Simulation summary

According to r²SCAN, an O atom (neighbours Ga at 1.83 Å (which has 4 O), Ga at 1.88 Å (4 O), Zn at 1.97 Å (4 O); 2.42 Å from the defect) at interstitial H (charge 0; as H on metal; nearest metals Zn at 1.7 Å, Zn at 2.7 Å, Zn at 2.8 Å, Ga at 2.9 Å and Zn at 3.0 Å) in InGaZnO4 in the amorphous state (remark: a learned potential made the glass; this form is never the stable one in HSE06) has a net s spin on the atom (in its PAW sphere) of 0.008 electrons and a net p spin on the atom (in its PAW sphere) of 0.079 electrons.

At the r2SCAN with HSE06 band edges + a polaron self-interaction correction level, a F dopant on an O site (F_O) in polar orthorhombic HfO2 (Pca2_1) (on the 4a site with 3 Hf + 1 O neighbours at a mean 2.21 Å, in the growth that favours it most, with chemical potentials relative to the elements of -5.08 eV for F and -5.64 eV for O) (remark: not checked against measurements) shows a formation energy with Fermi level at valence band top (charge 0) of 1.14 eV.